DFT results

crystal	symmetry	system	method	remark	result
Ti3NbGe5Si3	P2	neutral Ge vacancy (next to 5 Ge, 2 Nb and 3 Ti), 36-atom cell	WC	-	density of states within about 0.4 eV of the Fermi energy 0.418 states/eV per atom
In3Te2	R-3m	-	PET-MAD-S 1.6 (machine-learned potential)	-	bulk modulus B 31 GPa
HfTiGe2O8	Pmmm	-	HSE06	-	length of lattice vector a 2.969 Å; cell length b 6.442 Å; lattice parameter c 6.525 Å
Ba7LaBi2Se4	Pm	close pair	PET-OMAD-S (machine-learned potential)	-	E_int of the pair (< 0 for attraction) -0.317 eV
La8As3PS4	R-3m	N substituting for S (site 2 of 2), 1 in 8	r2SCAN	-	length of lattice vector a 8.508 Å; lattice parameter c 20.63 Å; mean distance between the dopant and its 6 nearest neighbours 2.788 Å; volume change per atom -1.835 %
Ca2PtGe2	C2/m	neutral Ge vacancy (4-fold site), 30-atom cell, from the pure elements	r2SCAN	-	formation enthalpy 1.70 eV
MoRh3Zn2	P4/mmm	(101) facet, 10.9 Å film	LDA	-	density of states within about 0.2 eV of the Fermi energy 0.741 states/eV per atom
In2Pd4SnSbBi2	Cm	-	optB88-vdW	-	density of states within about 0.4 eV of the Fermi energy 0.422 states/eV per atom; ΔE_mix vs. C2/m InPd2SnBi and C2/m InPd2SbBi 0.499 meV/atom
LuScS2Br2	Pmm2	-	rVV10	-	harmonic mean of the directional hole effective masses 0.577 m₀; GH 20.00 GPa; VRH Young's modulus 48.80 GPa; Poisson's ratio (Hill) 0.220
Hf3Se	Cmcm	(010) facet, 10.2 Å film	PBEsol	-	density of states within about 0.2 eV of the Fermi energy 1.117 states/eV per atom
RuCuO4	P21/c	(010) facet, 8.7 Å film	PBEsol	-	surface energy per unit area 0.77 J/m2
chalcostibite copper antimony disulphide	Pnma	Au substitutional on Sb, 1 in 8	r2SCAN+D3(BJ)+SOC	doubtful: it includes the strain energy of another functional's geometry	energy of substitution 1.31 eV
Cu2InMnSe4	I-42m	Ti substitutional on Mn, 1 in 4	r2SCAN	-	length of lattice vector a 5.739 Å; lattice parameter c 11.39 Å; mean distance between the dopant and its 4 nearest neighbours 2.440 Å; volume change per atom 0.288 %
ScNi2P2	I4/mmm	(100) surface, 7.4 Å film	HSE06	-	E_vac − EF 4.24 eV
Ba2Y2Te3SeH2	Fmmm	-	PBEsol	-	formation energy per atom -1.32 eV atom⁻¹
TaW3	Immm	(010) facet, 6.7 Å film	HISS	-	E_vac − EF 5.04 eV
CuCo2Te4	I41/amd	-	PBEsol+DMFT	-	maximum long-time d-shell magnetic moment in the paramagnetic phase 0.078 Bohr magnetons; maximum instantaneous local moment of a d shell 1.313 Bohr magnetons
MoTlOI4	P1	neutral I-on-Tl antisite defect, 28-atom cell	HSE06	not the ground state; doubtful	computed widest gap in the density of states around EF 0.327 eV; computed HOMO-LUMO energy gap ΔEHL 0.327 eV; total magnetic moment per cell 2 Bohr magnetons; maximum spin magnetic moment on a single atom 0.859 Bohr magnetons
La3MnGa3Ge2	P-62m	-	HSE06	not the ground state	computed energy gap 0.00 eV
SbNS	P21/c	-	CAM-B3LYP	-	computed energy gap 4.31 eV
VBiO3	Pnma	-	PBEsol+DMFT	-	maximum long-time d-shell magnetic moment in the paramagnetic phase 1.938 Bohr magnetons; maximum instantaneous local moment of a d shell 2.139 Bohr magnetons
Ba2HfSe4	P21/m	Zr substitutional on Hf, 1 in 4	r2SCAN	-	computed widest gap in the density of states around EF 2.501 eV; computed HOMO-LUMO energy gap ΔEHL 2.501 eV
D022 NbPd3	-	W substitutional on Nb, 1 in 9	r2SCAN	-	density of states within about 0.4 eV of the Fermi energy 0.493 states/eV per atom
InGa3Se2S2	P-3m1	neutral In vacancy, 48-atom cell, from the pure elements	vdW-DF2	doubtful: it includes the strain energy of another functional's geometry	formation enthalpy 1.61 eV
Hf2Co6B	P4/mmm	vanadium substitutional on Hf, 1 in 8	PBEsol	-	energy of substitution 0.91 eV
MoRh4Pt4	I4/mmm	neutral Pt vacancy, 27-atom cell	HSE06	-	density of states within about 0.4 eV of the Fermi energy 0.629 states/eV per atom
La6SbTe3S2	C2/m	(010) facet, 6.5 Å film	r2SCAN	-	surface energy per unit area 0.86 J/m2
SrCa2TeO6	R-3	N substituting for O, 1 in 18	HSE06	-	length of lattice vector a 5.937 Å; lattice parameter c 14.18 Å; mean distance between the dopant and the closest atom 1.994 Å; volume change per atom 0.886 %
K2HTiF7	P21/m	vanadium substitutional on Ti, 1 in 4	r2SCAN+D3(BJ)	doubtful: it relaxed to a cell whose proportions differ from the given one's by over 8%	energy of substitution 2.74 eV
ZrSn3Se8	P-1	I substitutional on Se (site 1 of 4), 1 in 16	r2SCAN+rVV10	-	energy of substitution -0.44 eV
Mo4SSe2Te5	P3m1	neutral F at an interstitial site, 36-atom cell	rVV10	doubtful	total magnetic moment per cell 0.342 Bohr magnetons; maximum spin magnetic moment on a single atom 0.073 Bohr magnetons
BaPdIn	C2/m	-	HSE06	-	density of states within about 0.2 eV of the Fermi energy 0.556 states/eV per atom